Calculated properties

* Fe9Al8In4 [P1, No. 1]: DFT-HSE06 calculated energy band gap 0.00 eV